Compound  Space group  System  Theory  Result
tetragonal ordered Hf0.5Zr0.5O2  I41/a, tetragonal  -  DFT (PBEsol)  lattice constant a 5.054 Å; lattice parameter c 10.31 Å; calculated density 8.421 g/cm^3; nearest-neighbor distance averaged over all atoms 2.064 Å; mean interatomic distance between hafnium and its 4 nearest neighbouring atoms 2.084 Å
monoclinic scandium indium nitride Sc5InN6  C2/m, monoclinic  Si-for-N substitution (Si(N)) (next to 1 In and 5 Sc), sublattice concentration 1/12  DFT (PBEsol)  lattice constant a 16.99 Å; b 3.245 Å; lattice parameter c 5.579 Å; mean dopant–neighbour distance over the 6 closest atoms 2.458 Å; atomic volume change ΔΩ/Ω0 6.020 %